Computed values

DFT-r2SCAN predicts that the (100) face of BaPdO2 (barium palladium oxide) in No. 63 has an E_surf of 0.62 J m-2.

DFT-HSE06 gives CdGeN2 in No. 122 a volume per atom of 13.0 A^3/atom.